We ran HISS on V_O–2H complex near the interface of a-HfO₂ on a-In₂O₃ (in the amorphous HfO₂, 5.4 Å away from interface 1) (remark: one site in one model; one charge is only metastable; the passivant doesn't stay bonded at the defect; a nearby site is lower; a lower state of another sort isn't counted; the same calculation in HSE06 missed its lab check) and found that its +4/+2 trap level above the valence band edge of amorphous In₂O₃ is 3.06 eV.